First-principles data

When beta-barium hexafluorozirconate (+3% biaxial strain in the (001) plane, other dimensions held) is calculated with PBEsol (remark: without LO-TO splitting), the top zone-centre optical mode is 526 cm-1.
We ran r2SCAN+rVV10 on Ca3In3S3ICl2 (space group Cm) and found that its average nearest-neighbor distance around Cl (CN = 3) is 2.740 Å and its average nearest-neighbor distance around I (CN = 3) is 3.115 Å.